First-principles data

- monoclinic Sr-Y-Sn compound Sr$_{2}$Y$_{3}$Sn$_{4}$ (space group P2$_{1}$/c): r2SCAN average volume per atom 30.9 Å³ per atom
- triclinic platinum pyrophosphate (space group P$\bar{1}$): r2SCAN effective mass of electrons in the [1$\bar{1}$$\bar{1}$] direction 0.46 m_e, electron effective mass along an axis tilted 12 degrees from [01$\bar{1}$] 1.2 m_e, m$_{e}$* at 25° from the (100) plane normal 5.6 m_e
- TaFeAl (space group Imma): r2SCAN tantalum 5d density of states at the Fermi energy per eV per tantalum atom 0.68, iron 3d density of states at the Fermi energy per eV per iron atom 0.52, aluminum 3p density of states at the Fermi energy per eV per aluminum atom 0.11
- tetragonal Mg-Mn-Au compound Mg$_{3}$MnAu$_{12}$ (space group P4/mmm): r2SCAN per-atom electron population of the occupied Mn(3d) states 5.4, centre of gravity of the occupied Mn 3d states with respect to the Fermi energy -3.82 eV, per-atom electron population of the occupied Au(5d) states 9.8, centre of gravity of the occupied Au 5d states with respect to the Fermi energy -4.82 eV
- monoclinic Cu-Zn-Al compound Cu$_{4}$Zn$_{5}$Al (space group C2/m): r2SCAN plasma frequency 7.02 eV, Fermi-surface rms average of v$_{F}$ 10.1 ×10⁵ m/s, product of resistivity and mean free path 10.6 ×10⁻¹⁶ Ω m², smallest principal plasma frequency 5.87 eV, max. plasma freq. 7.81 eV, product of resistivity and electron mean free path along the most favourable axis 9.07 ×10⁻¹⁶ Ω m²
- orthorhombic Ca$_{3}$TaN$_{3}$ (calcium tantalum nitride) (space group Cmcm): HSE06 calculated band gap 1.19 eV
- tetragonal ordered V$_{2}$Ga$_{2.5}$Al$_{0.5}$ (space group P4/m): r2SCAN abs(C$_{Q}$) for Al 7.11 MHz, highest-frequency Al NQR line 2.13 MHz
- monoclinic LiSrBrCl$_{2}$ (space group P2$_{1}$/m): r2SCAN + SOC SOC-induced valence-band spin splitting 0.00 meV, valence-band spin-splitting constant 0.00 eV Å, spin-splitting energy ΔE (CB) 0.00 meV, spin-splitting coefficient α$_{CB}$ 0.00 eV Å
- monoclinic BaNiRu$_{2}$O$_{8}$ (barium nickel ruthenium oxide) (space group C2/m): r2SCAN+U average Bader volume of Ba 25.4 Å3, average Bader volume of Ni 8.4 Å3, average Bader volume of Ru 12.5 Å3, average Bader volume of O 15.5 Å3
- Cs2PdCdH6 (space group Fm-3m): r2SCAN formation enthalpy -0.19 eV atom⁻¹
- hexagonal V$_{4}$GaC$_{2}$S (space group P$\bar{6}$m2): r2SCAN Fermi-level density of states 0.65 per eV per atom
- tetragonal Ti$_{5}$GaTe$_{2}$ (titanium gallium telluride) (space group I4/mcm): r2SCAN net spin moment 0.07 μB per atom